DFT results

*CHC → *C2 + *H over Ir(211)
functional: RPBE//rev-vdW-DF2
activation energy from the adsorbed reactant: 1.14 eV

[Hf(OH)2(H2O)6]²⁺ = [Hf(OH)3(H2O)4]⁺ + H2O + H⁺ (aqueous)
functional: r2SCAN-D4/SMD//B3LYP-D4 with no outer waters and a literature proton hydration energy
remark: the same calculation in ωB97M-V/SMD missed its lab check; the method's mean absolute error on like measurements is 4.0 log units
dissociation constant (pKa, 25 °C): -0.3

dissociative electron capture by gaseous VO(OH) to form the VO⁻ anion and neutral OH
functional: CCSD(T)//ωB97X-D3(BJ)
remark: not checked against measurements; some of this molecule's thresholds have a large triples correction; spin-contaminated
thermochemical threshold Eth(0 K): 3.35 eV

a-SiO2 with a surface OH coverage of 4.1 per nm², reaction O-H* + Ir(acac)3 → O-Ir(acac)2* + Hacac (Ir(acac)3 = tris(acetylacetonato)iridium) at a full inhibitor layer of (dimethylamino)trimethylsilane (bound by SiMe3(NMe2) + H* → SiC3H9* + C2H7N; 2.8 per nm²), surface cell area 1.45 nm²
functional: ωB97M-V//r2SCAN+rVV10
remark: not checked against measurements; from a constrained structure, not a true saddle; one patch of a glass that a learned potential made; the slab has a lower form
apparent barrier (transition state vs. separated reactants): 3.23 eV